DFT results

DFT-PBEsol run on Th2NSbO (space group P3m1) finished: density of states within about 0.2 eV of the Fermi level = 0.139 states/eV per atom, shear modulus (Hill average) = 60.82 GPa, Young's modulus (Hill average) = 156.6 GPa, elastic constant C11 = 187.7 GPa, elastic constant C12 = 88.80 GPa, elastic constant C13 = 86.81 GPa
DFT-r2SCAN run on LaZnSn2 (space group P4/nmm) finished: density of states within about 0.2 eV of the Fermi level = 0.402 states/eV per atom, shear modulus (Hill average) = 33.85 GPa, Young's modulus (Hill average) = 85.17 GPa, elastic constant C11 = 112.0 GPa, elastic constant C12 = 37.04 GPa, elastic constant C13 = 42.93 GPa
PBEsol+SOC run on Ba2HfZrP4 (space group P2/m) finished: density of states within about 0.2 eV of the Fermi level = 0.190 states/eV per atom
DFT-r2SCAN run on CaZnO2 (space group P4/mmm) finished: density of states within about 0.2 eV of the Fermi level = 0.043 states/eV per atom
HSE03 run on VNiGa (space group I4mm) finished: density of states within about 0.2 eV of the Fermi level = 0.542 states/eV per atom, mean Fermi velocity = 3.433 10⁵ m/s
DFT-r2SCAN run on PdPtF6 (space group R-3) finished: density of states within about 0.2 eV of the Fermi level = 1.098 states/eV per atom
DFT-PBEsol run on Sc2N (space group P63mc) finished: density of states within about 0.2 eV of the Fermi level = 0.815 states/eV per atom, shear modulus (Hill average) = 55.24 GPa, Young's modulus (Hill average) = 140.9 GPa, elastic constant C11 = 238.7 GPa, elastic constant C12 = 69.91 GPa, elastic constant C13 = 36.08 GPa
r2SCAN+rVV10 run on Ti2Au2Cu2InAl (space group P-4m2) finished: density of states within about 0.2 eV of the Fermi level = 0.446 states/eV per atom
MS-B86bl run on CaMgLuWO6 (space group Cm) (remark: doubtful: the cell isn't fully relaxed) finished: density of states within about 0.2 eV of the Fermi level = 0.522 states/eV per atom
DFT-HSE06 run on SrHg2In2 (space group I4/mmm) finished: density of states within about 0.2 eV of the Fermi level = 0.295 states/eV per atom
r2SCAN+rVV10 run on Pd2Cu2InSn (space group I4mm), +0.8% biaxial strain in the (110) plane finished: density of states within about 0.2 eV of the Fermi level = 0.372 states/eV per atom, energy relative to the unstrained cell = 1.299 meV/atom, mean in-plane stress, positive in tension = 1.617 GPa
OFR2 run on HfNb3 (space group Fm-3m) finished: density of states within about 0.2 eV of the Fermi level = 1.637 states/eV per atom, mean Fermi velocity = 4.509 10⁵ m/s
WC run on Zr2Al (space group I4/mcm), +4.5% [100] uniaxial strain, lateral dimensions fixed finished: density of states within about 0.2 eV of the Fermi level = 1.268 states/eV per atom
rev-vdW-DF2 run on TiZr2N (space group Immm), on the lattice of HfZr2N finished: density of states within about 0.2 eV of the Fermi level = 0.701 states/eV per atom, mean Fermi velocity = 2.962 10⁵ m/s
optB86b-vdW run on Sc5In (space group P-62m) finished: density of states within about 0.2 eV of the Fermi level = 1.842 states/eV per atom
TASK run on In2Al2AsN3 (space group P3m1) finished: density of states within about 0.2 eV of the Fermi level = 0.128 states/eV per atom